Computed values

With r²SCAN, we obtain for NiPd₃As₂ [Ibam, orthorhombic] a plasma frequency ω_p of 3.94 eV, an rms Fermi velocity ⟨v_F²⟩^(1/2) of 3.70 ×10⁵ m/s, an interconnect figure of merit ρλ of 13.1 ×10⁻¹⁶ Ω m², a minimum plasma frequency of 3.64 eV, a largest principal value of ω_p of 4.38 eV and a ρλ along the most favorable axis of 11.8 ×10⁻¹⁶ Ω m². Calculations on Nb6GeSb [Pm-3] with r²SCAN yield a plasma frequency ω_p of 2.97 eV, an rms Fermi velocity ⟨v_F²⟩^(1/2) of 2.04 ×10⁵ m/s and an interconnect figure of merit ρλ of 13.8 ×10⁻¹⁶ Ω m². Calculations on Pt4Ga3Al [R3] with r²SCAN yield a plasma frequency ω_p of 3.12 eV, an rms Fermi velocity ⟨v_F²⟩^(1/2) of 5.25 ×10⁵ m/s, an interconnect figure of merit ρλ of 28.2 ×10⁻¹⁶ Ω m², a minimum plasma frequency of 3.08 eV, a largest principal value of ω_p of 3.14 eV and a ρλ along the most favorable axis of 27.8 ×10⁻¹⁶ Ω m². With r²SCAN, we obtain for WMoSn [I4/mmm, tetragonal] a plasma frequency ω_p of 3.11 eV, an rms Fermi velocity ⟨v_F²⟩^(1/2) of 5.15 ×10⁵ m/s, an interconnect figure of merit ρλ of 26.7 ×10⁻¹⁶ Ω m², a minimum plasma frequency of 1.08 eV, a largest principal value of ω_p of 3.74 eV and a ρλ along the most favorable axis of 18.6 ×10⁻¹⁶ Ω m². With r²SCAN, we obtain for CaZr₂F₁₁ [Ibam, orthorhombic] a plasma frequency ω_p of 0.50 eV, an rms Fermi velocity ⟨v_F²⟩^(1/2) of 0.42 ×10⁵ m/s, an interconnect figure of merit ρλ of 92.6 ×10⁻¹⁶ Ω m², a minimum plasma frequency of 0.44 eV, a largest principal value of ω_p of 0.52 eV and a ρλ along the most favorable axis of 74.7 ×10⁻¹⁶ Ω m². With r²SCAN, we obtain for La₃Mg₂Pd₃In [Amm2, orthorhombic] a plasma frequency ω_p of 3.11 eV, an rms Fermi velocity ⟨v_F²⟩^(1/2) of 3.70 ×10⁵ m/s, an interconnect figure of merit ρλ of 20.0 ×10⁻¹⁶ Ω m², a minimum plasma frequency of 2.29 eV, a largest principal value of ω_p of 4.06 eV and a ρλ along the most favorable axis of 12.2 ×10⁻¹⁶ Ω m². Calculations on Au₂SnTe [P2₁/m, monoclinic] with r2SCAN+rVV10 yield a plasma frequency ω_p of 4.68 eV, an rms Fermi velocity ⟨v_F²⟩^(1/2) of 8.71 ×10⁵ m/s, an interconnect figure of merit ρλ of 21.0 ×10⁻¹⁶ Ω m², a minimum plasma frequency of 1.63 eV, a largest principal value of ω_p of 6.17 eV and a ρλ along the most favorable axis of 12.6 ×10⁻¹⁶ Ω m². With r²SCAN, we obtain for Mg₄Ir₇As₆ [Im3̄m, cubic] a plasma frequency ω_p of 2.63 eV, an rms Fermi velocity ⟨v_F²⟩^(1/2) of 3.44 ×10⁵ m/s and an interconnect figure of merit ρλ of 27.3 ×10⁻¹⁶ Ω m². Calculations on Dy₂Au₂In [P4/mbm, tetragonal] with r²SCAN yield a plasma frequency ω_p of 3.92 eV, an rms Fermi velocity ⟨v_F²⟩^(1/2) of 4.66 ×10⁵ m/s, an interconnect figure of merit ρλ of 17.1 ×10⁻¹⁶ Ω m², a minimum plasma frequency of 2.96 eV, a largest principal value of ω_p of 5.34 eV and a ρλ along the most favorable axis of 9.65 ×10⁻¹⁶ Ω m². With r2SCAN+rVV10, we obtain for CoTeS [P3m1, trigonal] a plasma frequency ω_p of 4.41 eV, an rms Fermi velocity ⟨v_F²⟩^(1/2) of 5.52 ×10⁵ m/s, an interconnect figure of merit ρλ of 14.2 ×10⁻¹⁶ Ω m², a minimum plasma frequency of 2.90 eV, a largest principal value of ω_p of 5.00 eV and a ρλ along the most favorable axis of 11.1 ×10⁻¹⁶ Ω m². With r²SCAN, we obtain for NbCrNi [Amm2, orthorhombic] a plasma frequency ω_p of 2.13 eV, an rms Fermi velocity ⟨v_F²⟩^(1/2) of 1.57 ×10⁵ m/s, an interconnect figure of merit ρλ of 18.9 ×10⁻¹⁶ Ω m², a minimum plasma frequency of 2.01 eV, a largest principal value of ω_p of 2.24 eV and a ρλ along the most favorable axis of 17.9 ×10⁻¹⁶ Ω m². With r²SCAN, we obtain for Ti₂Co₃Zn [P4/mmm, tetragonal] a plasma frequency ω_p of 3.07 eV, an rms Fermi velocity ⟨v_F²⟩^(1/2) of 2.82 ×10⁵ m/s, an interconnect figure of merit ρλ of 17.6 ×10⁻¹⁶ Ω m², a minimum plasma frequency of 1.12 eV, a largest principal value of ω_p of 3.67 eV and a ρλ along the most favorable axis of 12.4 ×10⁻¹⁶ Ω m². Calculations on CeCoAl [C2/m, monoclinic] with r²SCAN yield a plasma frequency ω_p of 1.84 eV, an rms Fermi velocity ⟨v_F²⟩^(1/2) of 1.91 ×10⁵ m/s, an interconnect figure of merit ρλ of 30.3 ×10⁻¹⁶ Ω m², a minimum plasma frequency of 1.65 eV, a largest principal value of ω_p of 2.14 eV and a ρλ along the most favorable axis of 23.6 ×10⁻¹⁶ Ω m². Calculations on La6CoRh2Au [R3] with r²SCAN yield a plasma frequency ω_p of 2.07 eV, an rms Fermi velocity ⟨v_F²⟩^(1/2) of 2.33 ×10⁵ m/s, an interconnect figure of merit ρλ of 30.6 ×10⁻¹⁶ Ω m², a minimum plasma frequency of 1.96 eV, a largest principal value of ω_p of 2.27 eV and a ρλ along the most favorable axis of 24.9 ×10⁻¹⁶ Ω m². With r²SCAN, we obtain for SrNiGe₂Si [I4mm, tetragonal] a plasma frequency ω_p of 4.96 eV, an rms Fermi velocity ⟨v_F²⟩^(1/2) of 7.24 ×10⁵ m/s, an interconnect figure of merit ρλ of 15.3 ×10⁻¹⁶ Ω m², a minimum plasma frequency of 4.30 eV, a largest principal value of ω_p of 5.26 eV and a ρλ along the most favorable axis of 14.1 ×10⁻¹⁶ Ω m². Calculations on LaMgIr₄ [F4̄3m, cubic] with r²SCAN yield a plasma frequency ω_p of 3.17 eV, an rms Fermi velocity ⟨v_F²⟩^(1/2) of 2.50 ×10⁵ m/s and an interconnect figure of merit ρλ of 13.3 ×10⁻¹⁶ Ω m². With r²SCAN, we obtain for Ca2Pt3AgGe4 [P-4m2] a plasma frequency ω_p of 4.71 eV, an rms Fermi velocity ⟨v_F²⟩^(1/2) of 6.37 ×10⁵ m/s, an interconnect figure of merit ρλ of 14.7 ×10⁻¹⁶ Ω m², a minimum plasma frequency of 2.74 eV, a largest principal value of ω_p of 5.44 eV and a ρλ along the most favorable axis of 11.0 ×10⁻¹⁶ Ω m². With r2SCAN+rVV10, we obtain for In₃SnBi [C2/m, monoclinic] a plasma frequency ω_p of 6.05 eV, an rms Fermi velocity ⟨v_F²⟩^(1/2) of 9.33 ×10⁵ m/s, an interconnect figure of merit ρλ of 13.6 ×10⁻¹⁶ Ω m², a minimum plasma frequency of 5.47 eV, a largest principal value of ω_p of 6.51 eV and a ρλ along the most favorable axis of 12.2 ×10⁻¹⁶ Ω m². With r²SCAN, we obtain for Ni₆Sn₂Si [P6̄2m, hexagonal] a plasma frequency ω_p of 3.33 eV, an rms Fermi velocity ⟨v_F²⟩^(1/2) of 4.64 ×10⁵ m/s, an interconnect figure of merit ρλ of 20.8 ×10⁻¹⁶ Ω m², a minimum plasma frequency of 3.12 eV, a largest principal value of ω_p of 3.73 eV and a ρλ along the most favorable axis of 16.3 ×10⁻¹⁶ Ω m². Calculations on Mg₂GaAl₂ [Cmmm, orthorhombic] with r²SCAN yield a plasma frequency ω_p of 8.82 eV, an rms Fermi velocity ⟨v_F²⟩^(1/2) of 12.5 ×10⁵ m/s, an interconnect figure of merit ρλ of 8.28 ×10⁻¹⁶ Ω m², a minimum plasma frequency of 8.22 eV, a largest principal value of ω_p of 9.31 eV and a ρλ along the most favorable axis of 7.74 ×10⁻¹⁶ Ω m². With r²SCAN, we obtain for LaYGe₃ [Cmcm, orthorhombic] a plasma frequency ω_p of 3.02 eV, an rms Fermi velocity ⟨v_F²⟩^(1/2) of 3.61 ×10⁵ m/s, an interconnect figure of merit ρλ of 22.9 ×10⁻¹⁶ Ω m², a minimum plasma frequency of 2.52 eV, a largest principal value of ω_p of 3.63 eV and a ρλ along the most favorable axis of 16.7 ×10⁻¹⁶ Ω m². Calculations on Hf2Ta2Ir [I4/mmm] with r²SCAN yield a plasma frequency ω_p of 4.82 eV, an rms Fermi velocity ⟨v_F²⟩^(1/2) of 4.27 ×10⁵ m/s, an interconnect figure of merit ρλ of 9.41 ×10⁻¹⁶ Ω m², a minimum plasma frequency of 3.09 eV, a largest principal value of ω_p of 5.48 eV and a ρλ along the most favorable axis of 7.35 ×10⁻¹⁶ Ω m². Calculations on Ca₂NiFeO₆ [C2/m, monoclinic] with r2SCAN+U yield a plasma frequency ω_p of 2.62 eV, an rms Fermi velocity ⟨v_F²⟩^(1/2) of 3.81 ×10⁵ m/s, an interconnect figure of merit ρλ of 28.9 ×10⁻¹⁶ Ω m², a minimum plasma frequency of 2.26 eV, a largest principal value of ω_p of 2.86 eV and a ρλ along the most favorable axis of 25.8 ×10⁻¹⁶ Ω m². Calculations on Ti₃V₃Sb₂ [R32, rhombohedral] with r²SCAN yield a plasma frequency ω_p of 1.76 eV, an rms Fermi velocity ⟨v_F²⟩^(1/2) of 1.36 ×10⁵ m/s, an interconnect figure of merit ρλ of 24.2 ×10⁻¹⁶ Ω m², a minimum plasma frequency of 1.72 eV, a largest principal value of ω_p of 1.84 eV and a ρλ along the most favorable axis of 22.1 ×10⁻¹⁶ Ω m².